Simulation summary

| Compound | Case | Theory | Remark | Result |
|---|---|---|---|---|
| atomic Cl on the Mo/Si-terminated tetragonal MoSi2(110) surface | Cl coverage 1.9 atoms/nm², lowest-energy site | r2SCAN+rVV10 on rescaled rev-vdW-DF2 geometries | the same calculation in rev-vdW-DF2 missed its lab check on pure metals | adsorption energy (Cl taken from gaseous HCl minus ½ H2, negative if exothermic) -1.43 eV |
| one H2O molecule on free-standing graphene with a divacancy whose 4 rim atoms are replaced by N | - | r2SCAN+rVV10 | r2SCAN+rVV10 missed its lab check on the few such cases measured; the molecule can also react with the sheet | adsorption energy (in its physisorption well, negative if bound) -0.520 eV |
| clean GaAs(111)B-(2×2) surface | reaction As4(g) → As4* (adsorption of a growth species), surface supercell of 1.66 nm² | rev-vdW-DF2//r2SCAN+rVV10 | not checked against measurements | adsorption energy (negative if bound) -0.53 eV |
| clean InAs(111)B-(2×2) surface | reaction GaCl(g) → GaCl* (adsorption of a growth species), surface supercell of 1.92 nm² | r2SCAN+rVV10 | not checked against measurements; a bond of the slab itself opens | adsorption energy (negative if bound) -0.98 eV |
| atomic P on the Si-terminated C49-TiSi2(021) surface | axes a < c < b, 1.2 P atoms/nm², most stable site | r2SCAN+rVV10 on rescaled rev-vdW-DF2 geometries | the same calculation in rev-vdW-DF2 missed its lab check on pure metals; the real surface would probably be partly covered by its own adatoms | adsorption energy (P taken from gaseous PH3 minus 3/2 H2, negative if exothermic) -1.26 eV |
| one CO2 molecule on free-standing monolayer h-BN with a triangular 16-atom hole (ten B and six N) whose 12 rim atoms are replaced by O | relaxed defect asymmetric between its two sides, one designated the upper | rev-vdW-DF2 on r2SCAN+rVV10 geometries | r2SCAN+rVV10 missed its lab check on the few such cases measured | adsorption energy (in its physisorption well on the way in from above, negative if bound) -0.239 eV |